Calculated properties

SnInK in F$\bar{4}$3m by PET-MAD-S 1.6 (machine-learned potential) => longitudinal acoustic velocity (polycrystalline average) 3.158 km/s, polycrystalline transverse sound velocity 1.752 km/s, Debye temperature derived from elastic moduli 180.1 K
ThPt2Si2 in I4/mmm, -1.2% biaxial strain in the (100) plane by DFT-LDA => D(E) averaged from about 0.2 eV below to about 0.2 eV above E$_F$ 0.477 states/eV per atom
SnGe3Se3Te in Pm by rev-vdW-DF2 (remark: doubtful) => electron effective mass 0.35 m_e
Heusler Rh2CuSn in Fm-3m, +3.6% biaxial strain in the (001) plane by r²SCAN => D(E) averaged from about 0.2 eV below to about 0.2 eV above E$_F$ 0.351 states/eV per atom, Fermi-surface average of v$_F$ 5.832 10⁵ m/s, strain energy per atom 23.10 meV/atom, average in-plane normal stress (+ tensile, − compressive) 7.414 GPa
W3Nb2 in I4/mmm by PET-OMAD-S (machine-learned potential) => E$_{form}$ 0.0 eV atom⁻¹
LiInTe2 in R3m, +2% biaxial strain in the (0001) plane by GGA-PBE (remark: doubtful: it includes the strain energy of another functional's geometry) => strain energy per atom -2.473 meV/atom
D022 Al$_3$Nb in I4/mmm by GGA-PBE => min. optical phonon freq. at Γ (imag. as negative) 167.6 cm^-1
Li$_2$Mg in Fd$\bar{3}$m by PET-MAD-S 1.6 (machine-learned potential) => min. optical phonon freq. at Γ (imag. as negative) 100.2 cm^-1
Fe$_3$MnB$_4$ in Pm, under biaxial strain of +2% in the (001) plane by r²SCAN => magnetic moment per atom 1.0 μB/atom
Ca2CrSbO5 in Ima2 by PBE+U => highest spin magnetic moment among all atomic sites 2.860 μB
NbGaSr$_2$O$_6$ in P4/mmm by MACE-MPA-0 (machine-learned potential) => bulk elastic modulus 147 GPa
Ga$_5$PSb$_4$ in P4/mmm by PET-OMAD-S (machine-learned potential) (remark: doubtful: it relaxed to a cell whose proportions differ from the given one's by over 8%) => min. optical phonon freq. at Γ (imag. as negative) -66.91 cm^-1